DFT results

Crystal & Space group & Method & Result \\
\hline
YHfAg4 & P4/mmm, no. 123 & DFT-r2SCAN & shortest Hf–Ag bond length 2.90 Å; nearest-neighbour spacing d(Ag–Ag) 2.91 Å; shortest Y–Ag bond length 3.04 Å \\
YbCdGe & P-62m & DFT-r2SCAN & shortest Cd–Ge bond length 2.76 Å; shortest Yb–Ge bond length 3.02 Å \\
C6H7BrN2O3Pb & P21/c, no. 14 & r2SCAN+rVV10 & shortest O–H bond length 0.97 Å; shortest C–H bond length 1.09 Å; shortest C–O bond length 1.24 Å; shortest C–N bond length 1.33 Å; shortest H–Br bond length 2.35 Å; shortest Pb–O bond length 2.47 Å \\
VCr3Rh12 & P4/mmm & DFT-r2SCAN & nearest-neighbour spacing d(Rh–Rh) 2.65 Å; shortest V–Rh bond length 2.65 Å; shortest Cr–Rh bond length 2.66 Å \\
Y3PdCu2Al3 & P-62m, no. 189 & DFT-r2SCAN & shortest Pd–Al bond length 2.64 Å; shortest Cu–Al bond length 2.74 Å; shortest Y–Pd bond length 2.93 Å \\
ZrTaMn & Imma, no. 74 & DFT-r2SCAN & nearest-neighbour spacing d(Mn–Mn) 2.63 Å; shortest Ta–Mn bond length 2.69 Å; shortest Zr–Ta bond length 3.10 Å \\
V4CoPt5 & Pmmm, no. 47 & DFT-r2SCAN & nearest-neighbour spacing d(Pt–Pt) 2.66 Å; shortest V–Co bond length 2.66 Å; nearest-neighbour spacing d(V–V) 2.70 Å \\
Ba2PdGa3Sn4 & P-4m2 & DFT-r2SCAN & shortest Ga–Sn bond length 2.74 Å; shortest Pd–Sn bond length 2.78 Å; shortest Ba–Pd bond length 3.59 Å \\
YPd3In2 & Pnma, no. 62 & DFT-r2SCAN & shortest Pd–In bond length 2.71 Å; shortest Y–Pd bond length 2.89 Å \\
Y2PdZn & P4/mmm, no. 123 & DFT-r2SCAN & shortest Y–Pd bond length 3.05 Å; shortest Y–Zn bond length 3.05 Å \\
YSc5P6 & C2/m, no. 12 & DFT-r2SCAN & shortest Sc–P bond length 2.63 Å; shortest Y–P bond length 2.76 Å \\
Tl3ErI6 & C2, no. 5 & r2SCAN+rVV10 & shortest Er–I bond length 3.00 Å; shortest Tl–I bond length 3.38 Å \\
La2Pd4SnGe3 & P-4m2, no. 115 & DFT-r2SCAN & shortest Pd–Ge bond length 2.48 Å; shortest Pd–Sn bond length 2.65 Å; shortest La–Pd bond length 3.35 Å \\
RaCdGe & P63/mmc, no. 194 & DFT-r2SCAN & shortest Cd–Ge bond length 2.74 Å; shortest Ra–Cd bond length 3.72 Å \\
Pb2InGeS5 & Cmc21 & DFT-r2SCAN & shortest Ge–S bond length 2.23 Å; shortest In–S bond length 2.55 Å; shortest Pb–S bond length 2.82 Å \\
SrRhGeN & P4/nmm, no. 129 & DFT-r2SCAN & shortest Ge–N bond length 1.80 Å; shortest Rh–Ge bond length 2.42 Å; shortest Sr–N bond length 2.51 Å \\